Crystal	Symmetry	System	Theory	Remark	Result
Ag2AlCuSe4	I-4, #82	Co_Cu, sublattice concentration 1/4	PBEsol	-	density of states within about 0.4 eV of the Fermi level 0.582 states/eV per atom; spin polarisation near the Fermi level 4.26 %; largest spin moment on one atom 1.454 μB
Ta2Nb3VC3	P3m1	Ti substituting for V, 1 in 4	SevenNet-l3i5 (machine-learned potential)	-	substitution energy -0.83 eV
Al3B4CGaN7	P1, #1	near pair	HISS	doubtful: it includes the strain energy of another functional's geometry	interaction energy of the pair (negative for attraction) -4.538 eV
GaMg3 (1 1 1)	Pm-3m, #221	10.0 Å slab	r2SCAN+SOC	-	work function 3.85 eV
Hg2Se3Zn (11-20)	P3m1, #156	6.3 Å slab	PBEsol	-	surface energy 0.25 J/m2
CoCr2Se4 (0 0 1)	C2/m, #12	16.3 Å slab	HSE06	-	work function 5.11 eV
Br6In2KSc	R3, #146	neutral Vac_In (site 1 of 2), 30-atom host supercell	PBEsol	-	mean outward shift of the defect site's first shell of neighbours 0.039 Å; largest shift of a host atom 0.409 Å
Co3PdNi	R3m	-	EAM (force field)	-	volume 12.0 Å³/atom
purple plague (AuAl2)	Fm-3m	Zn substituting for Al, 1 in 16	r2SCAN	-	substitution energy 0.59 eV
CdNbO6Ta	Cm, #8	-	PBEsol	-	static dielectric constant 16.2
B2 AlIr	Pm-3m, #221	Sc_Ir, sublattice concentration 1/16	LDA	doubtful: it includes the strain energy of another functional's geometry	substitution energy 1.76 eV
Al5Co4Pd (1 0 1)	P4/mmm, #123	11.0 Å slab	r2SCAN	-	mean distance to the nearest neighbour 2.455 Å; distance between the film's outermost nuclei 10.62 Å; shortest distance between two atoms 2.377 Å
4H-CSi	-	Pb_Si (site 1 of 2), sublattice concentration 1/36	LDA	doubtful: it includes the strain energy of another functional's geometry	substitution energy 4.67 eV
Cu4Ge2Ti3	P31m, #157	neutral Cu_Ti, 27-atom supercell, elemental reference states	AM05	doubtful: it includes the strain energy of another functional's geometry	formation energy 1.92 eV
Al3Cu4	R-3, #148	neutral Al_Cu (next to 6 Al and 8 Cu), 28-atom supercell, Cu-rich conditions	HSE06	doubtful: it includes the strain energy of another functional's geometry	formation energy 1.49 eV
Mg4Pd5Cu	P4/mmm	(101) surface, 12.3 Å film	PBEsol	-	density of states within about 0.2 eV of the Fermi level 0.316 states/eV per atom